DFT-PBE predicts that a (110)-oriented cubic boron nitride surface (film 6.4 angstroms in thickness) has a mean distance to the nearest neighbour of 1.512 Å, a distance between the film's outermost nuclei of 5.125 Å and a shortest distance between two atoms of 1.459 Å.

DFT-PBEsol gives a slab cut parallel to the (11-20) plane of KCaCO3F (t ≈ 8 Å, outermost O atoms replaced with S) a mean distance to the nearest neighbour of 1.804 Å, a height between the outermost atoms of 8.235 Å and a distance from a replaced site to the nearest atom of the rest of the film of 1.714 Å.

DFT-r2SCAN gives a (11-20)-oriented trigonal Cd2HgS2Te surface (P3m1) (film 6.4 angstroms in thickness) a mean distance to the nearest neighbour of 2.552 Å, a distance between the film's outermost nuclei of 5.139 Å and a shortest distance between two atoms of 2.479 Å.

DFT-PBEsol predicts that a (10-11)-oriented epsilon-tantalum nitride surface (P-62m) (film 4.9 angstroms in thickness) has a mean distance to the nearest neighbour of 2.016 Å, a distance between the film's outermost nuclei of 4.186 Å and a shortest distance between two atoms of 1.988 Å.

DFT-PBE gives a (001)-oriented monoclinic RuPtGeSi surface (P2_1) (film 14.7 angstroms in thickness) a mean distance to the nearest neighbour of 2.505 Å, a distance between the film's outermost nuclei of 13.33 Å and a shortest distance between two atoms of 2.378 Å.

DFT-PBE predicts that a (100)-oriented tetragonal HfNi2GaAs surface (I4mm) (film 3.8 angstroms in thickness) has a mean distance to the nearest neighbour of 2.306 Å, a distance between the film's outermost nuclei of 4.190 Å and a shortest distance between two atoms of 2.285 Å.

DFT-PBEsol gives a (11-20)-oriented rhombohedral HgPbSTe surface (R3m) (film 9.6 angstroms in thickness) a mean distance to the nearest neighbour of 2.650 Å, a distance between the film's outermost nuclei of 7.602 Å and a shortest distance between two atoms of 2.517 Å.

DFT-PBE gives the (001) surface of NiCu5 (P2/m) (12.5 Å film) a mean distance to the nearest neighbour of 2.525 Å, a distance between the film's outermost nuclei of 10.38 Å and a shortest distance between two atoms of 2.511 Å.

DFT-PBEsol predicts that a (0001)-oriented ilmenite-type nickel(II) titanate surface (film 9.0 angstroms in thickness) (remark: not the ground state) has a mean distance to the nearest neighbour of 1.869 Å, a distance between the film's outermost nuclei of 6.858 Å and a shortest distance between two atoms of 1.795 Å.

DFT-PBE gives a (001)-oriented NaCl-type thallium(I) bromide surface (film 16.9 angstroms in thickness) a mean distance to the nearest neighbour of 3.279 Å, a distance between the film's outermost nuclei of 13.40 Å and a shortest distance between two atoms of 3.246 Å.

DFT-PBE gives a (110)-oriented orthorhombic Ge2N2O surface (Imm2) (film 5.9 angstroms in thickness) a mean distance to the nearest neighbour of 1.790 Å, a distance between the film's outermost nuclei of 3.952 Å and a shortest distance between two atoms of 1.756 Å.

DFT-PBE predicts that a (0001)-oriented dhcp aluminum surface (film 16.6 angstroms in thickness) has a mean distance to the nearest neighbour of 2.840 Å, a distance between the film's outermost nuclei of 14.31 Å and a shortest distance between two atoms of 2.840 Å.

DFT-PBEsol predicts that a (010)-oriented monoclinic PtNiCu2 surface (Cm) (film 6.6 angstroms in thickness) has a mean distance to the nearest neighbour of 2.463 Å, a distance between the film's outermost nuclei of 5.162 Å and a shortest distance between two atoms of 2.410 Å.

PBE+D3(BJ) predicts that an atomically thin sheet of orthorhombic ScNbN2Br2 (Pmm2) (2 monolayers) has a mean distance to the nearest neighbour of 2.259 Å, a height between the outermost atoms of 14.34 Å and a mean spacing of the layers of 8.568 Å.

DFT-PBEsol gives the (001) facet of tetragonal zirconium titanate (ZrTiO4) (I4_1/a) (film 7.8 angstroms in thickness) a mean distance to the nearest neighbour of 1.885 Å, a distance between the film's outermost nuclei of 7.025 Å and a shortest distance between two atoms of 1.845 Å.

DFT-PBE gives a (10-10)-oriented trigonal RhCo2 surface (P-3m1) (film 4.5 angstroms in thickness) a mean distance to the nearest neighbour of 2.423 Å, a distance between the film's outermost nuclei of 3.292 Å and a shortest distance between two atoms of 2.367 Å.

DFT-PBEsol gives the (100) surface of SnSiO4 (I-4) (5.3 Å film) a mean distance to the nearest neighbour of 1.712 Å and a distance between the film's outermost nuclei of 2.547 Å.

DFT-PBEsol gives a (100)-oriented orthorhombic AuSn2Sb2 surface (Aea2) (film 9.9 angstroms in thickness) a mean distance to the nearest neighbour of 2.745 Å, a distance between the film's outermost nuclei of 8.569 Å and a shortest distance between two atoms of 2.711 Å.

PBE+D3(BJ) predicts that an atomically thin sheet of monoclinic Zn2Sn2Se3Te3 (Cm) (1L) has a mean distance to the nearest neighbour of 2.597 Å, a height between the outermost atoms of 5.301 Å, a lattice constant a of 3.959 Å and a lattice constant b of 9.968 Å.

DFT-PBEsol gives a slab cut parallel to the (0001) plane of Ag2Cu (approximately 13 Å thick, {111} in cubic notation, with cadmium replacing the outermost silver) a mean distance to the nearest neighbour of 2.706 Å, a height between the outermost atoms of 11.19 Å and a distance from a replaced site to the nearest atom of the rest of the film of 2.804 Å.

DFT-PBEsol gives the (11-20) surface of NiMoP2 (P63/mmc) (6.6 Å film) a mean distance to the nearest neighbour of 2.243 Å, a distance between the film's outermost nuclei of 5.173 Å and a shortest distance between two atoms of 2.156 Å.

PBE+D3(BJ) gives an atomically thin sheet of trigonal AlScO3 (P3m1) (4 monolayers) a mean distance to the nearest neighbour of 1.865 Å, a height between the outermost atoms of 24.76 Å and a mean spacing of the layers of 6.789 Å.

DFT-PBEsol predicts that the (10-10) surface of Sc2Al (P63/mmc) (8.4 Å film) has a mean distance to the nearest neighbour of 2.833 Å, a distance between the film's outermost nuclei of 7.100 Å and a shortest distance between two atoms of 2.706 Å.

rVV10 gives an atomically thin sheet of rhombohedral PbAs2Se2Te2 (R-3m) (1L) a mean distance to the nearest neighbour of 2.909 Å, a height between the outermost atoms of 10.47 Å and a lattice constant a of 4.120 Å.